Computed values

LaPt (Cmcm, no. 63) / r2SCAN (remark: metallic, and in good metals electrons carry most of the heat) / electronic contribution to the thermal conductivity at 300 K (Wiedemann–Franz law) 40 W/(m K) / bulk modulus divided by modulus of rigidity 4.18 / longitudinal wave velocity 3.28 km/s / transverse sound velocity 1.40 km/s / average sound velocity 1.58 km/s / Debye temperature (ΘD) 160 K / minimum lattice thermal conductivity 0.39 W/(m K)
Na4Tb3YSe8 (R-3m, no. 166) / r2SCAN+rVV10 shifted to the HSE06 gap / ordinary refractive index at 589 nm 2.59 / index of refraction along c at a wavelength of 589 nm 2.41
NaBa2NpO6 (C2/m) / r2SCAN shifted to the HSE06 gap + SOC / n∞ 1.98 / high-frequency dielectric constant ε∞ 3.91 / refractive index at a wavelength of 589 nm 2.03 / birefringence in the long-wavelength limit 0.021 / birefringence at 589 nm 0.022 / Abbe's number 20
Sc6Sb2As3Te (C2/m, no. 12) / r2SCAN / bulk modulus 80 GPa
CeBiO2Cl2 (P4mm, no. 99) / r2SCAN+U / Ce magnetic moment 0.94 μB
K2Ti4O9 (C2/m, no. 12) / r2SCAN shifted to the HSE06 gap / b-axis refractive index at 589 nm 2.03 / refractive index at 589 nm for light polarized at 34° to a 2.03 / refractive index (589 nm, 17° from c) 2.12
LaCu9Ag2 (R-3m) / r2SCAN / wavelength of the dip in reflectivity 460 nm / reflectivity at the dip wavelength 54 %
NaY(CN2)2 (Pbcn) / r2SCAN shifted to the HSE06 gap / n∞ 1.88 / high-frequency dielectric constant ε∞ 3.52 / refractive index at a wavelength of 589 nm 1.92 / birefringence in the long-wavelength limit 0.600 / birefringence at 589 nm 0.656 / Abbe's number 26
Ca3Mg7Sn4 (C2/m, no. 12) / r2SCAN / cell volume per atom 26 A^3/atom
BaMg4Sn8 (I4/mmm, no. 139) / r2SCAN / CIE 1976 lightness 89 / CIE a* 0.00 / CIELAB b* 1 / C* value in CIELAB color space 1
HfZr2Ru5B2 (P4/mbm) / r2SCAN / bare conduction-electron plasma energy Ep 3.40 eV / minimum principal-axis bare plasma energy ħω_p,min 3.34 eV / ħω of the lowest plasmon 22.26 eV / absorptance averaged over the solar spectrum in the opaque limit 47 % / visible light transmittance of a 10 nm film 18 % / hyperbolic spectral bandwidth Δ(ħω) 0.00 eV
Gd3ONSe2 (C2/m, no. 12) / r2SCAN / elastic constant C46 9.1 GPa
Sr2PdSb (P2_1/m, no. 11) / r2SCAN+rVV10 / mean Bader basin volume V_Bader of Sr 21.9 Å³ / mean Bader basin volume V_Bader of Pd 36.1 Å³ / mean Bader basin volume V_Bader of Sb 43.5 Å³
BaMgIn2Ga2 (P-3m1, no. 164) / r2SCAN / bare conduction-electron plasma energy Ep 5.65 eV / minimum principal-axis bare plasma energy ħω_p,min 3.50 eV / ħω of the lowest plasmon 11.01 eV / plasmonic quality factor −ε1/ε2 at 633 nm 0.56 / absorptance averaged over the solar spectrum in the opaque limit 33 % / visible light transmittance of a 10 nm film 22 %
SrCa3Ag4 (P4/mmm, no. 123) / r2SCAN / cell volume per atom 26 A^3/atom
Sr2Ag5Zn4 (Fmmm, no. 69) / r2SCAN / ε″ (interband, 3 eV) 4.6 / ε″ (interband, 5 eV) 3.6
GaAl11 (P6/mmm, no. 191) / r2SCAN / E_f 0.1 eV/atom
SrMnGe2 (P2_1/m, no. 11) / r2SCAN / maximum sphere-projected spin moment 3.70 μB
Sr2CuIn (Amm2, no. 38) / r2SCAN / ε″ (interband, 0.5 eV) 41 / ε″ (interband, 0.75 eV) 33 / ε″ (interband, 1 eV) 18 / ε″ (interband, 1.25 eV) 16 / ε″ (interband, 1.5 eV) 18 / ε″ (interband, 2 eV) 6.7
Nb3Ag2 (I4/mmm, no. 139) / r2SCAN / mean Bader basin volume V_Bader of Nb 17.0 Å³ / mean Bader basin volume V_Bader of Ag 18.7 Å³
Sb2AsP (Pm) / r2SCAN+rVV10 / electric field gradient Vzz at As -2.12 ×10²¹ V/m² / (Vxx − Vyy)/Vzz at the As site 0.55 / absolute value of the nuclear quadrupole coupling constant of arsenic 16.0 MHz / highest As NQR frequency 8.38 MHz / electric field gradient Vzz at P -2.46 ×10²¹ V/m² / (Vxx − Vyy)/Vzz at the P site 0.18
Ru2ZnB (Cmcm, no. 63) / r2SCAN / density of states at the Fermi level 0.44 per eV per atom
EuCo2Al9 (P6/mmm, no. 191) / r2SCAN / total magnetic moment per atom 0.6 μ_B/atom
MoMnIr2 (P4/mmm, no. 123) / r2SCAN / absolute value of the nuclear quadrupole coupling constant of manganese 12.5 MHz / highest Mn NQR frequency 3.75 MHz